First-principles data

* GaAl2As3(11-20) slab in P3m1, 4.0 Å film: GGA-PBE calculated band-gap energy 1.78 eV
* AlGaH6 in Imma: HSE06@PBE calculated band-gap energy 2.05 eV
* ordered In0.5Al0.5O in P6_3/mmc, Pb replacing In (Pb_In), 1 in 8: r²SCAN (remark: doubtful: it includes the strain energy of another functional's geometry) substitution energy 1.35 eV
* Zn3Li in P6_3/mmc, Ag replacing Zn (Ag_Zn), 5.56% Ag: optB86b-vdW (remark: doubtful: the k-mesh, or the interpolation on it, may be too coarse) DOS near E_F (about ±0.4 eV) 0.235 states/eV per atom
* ordered In0.5Ga0.25Al0.25P in Cm: GGA-PBEsol E_f -0.34 eV atom⁻¹
* Cd2MgC3N6 in C2/m: PET-MAD-S 1.6 (machine-learned potential) isotropic shear modulus μ (Hill approximation) 31.95 GPa, E_VRH 86.14 GPa, highest zone-center phonon frequency of the computed cell 2031 1/cm, formation energy referenced to the R-3m phases of MgCN2 and CdCN2 1.074 meV/atom, isotropic Poisson ratio (VRH) 0.348, speed of sound (longitudinal, polycrystalline) 5.767 km s⁻¹
* ScSe, (110) thin film, about 12 Å thick, with S for the outermost Se: GGA-PBEsol WF 2.76 eV
* double perovskite MoCaBa2O6(110) slab, 6.0 Å film: vdW-DF (remark: doubtful: it includes the strain energy of another functional's geometry) specific surface energy 1.06 J m-2
* H4NF phase I, C replacing N (C_N), 1 in 6: LDA (remark: doubtful) maximum spin magnetic moment on a single atom 0.153 μB
* CdI2-type MgI2 in P-3m1: r2SCAN+D3(BJ) isotropic shear modulus μ (Hill approximation) 10.36 GPa, E_VRH 25.95 GPa, second-order elastic constant C11 50.78 GPa, second-order elastic constant C12 14.52 GPa, second-order elastic constant C13 5.84 GPa, second-order elastic constant C33 20.91 GPa
* NiPd2PtSi4 in P4mm, Sb replacing Si (Sb_Si) (next to 4 Ni, 1 Pd, 1 Pt and 4 Si), under -2.4% of biaxial strain in the (001) plane, 25% Sb: GGA-PBEsol DOS near E_F (about ±0.4 eV) 0.395 states/eV per atom
* ordered W0.5Mo0.5SeTe in P3m1, Bi replacing Te (Bi_Te) (next to 3 W), 1 in 8: r2SCAN+D3(BJ)-ATM (remark: doubtful: the moment doesn't fit the electron count, so bands are partly filled on this k-mesh) total spin magnetic moment of the cell 0.845 μB, maximum spin magnetic moment on a single atom 0.085 μB
* ordered Mg0.5Cd0.5Sc2Al in R-3m, Ag replacing Mg (Ag_Mg), 1 in 4: r²SCAN substitution energy -0.20 eV
* NiCoSi4 in P-1, neutral Ni antisite on the Si site (Ni_Si) (next to 1 Co and 3 Ni), 36-atom cell: GGA-PBE DOS near E_F (about ±0.4 eV) 0.312 states/eV per atom
* Ta2AgLiO6 in R32: SevenNet-l3i5 (machine-learned potential) (remark: doubtful: the cell and its end members may not have kept one structure) formation energy referenced to the R-3c phases of AgTaO3 and LiTaO3 18.92 meV/atom
* In2CdSe3S in P1: r²SCAN hole effective mass m_h* harmonically averaged over directions 0.375 m0, formation energy referenced to the I-4 phases of CdIn2Se4 and CdIn2S4 1.926 meV/atom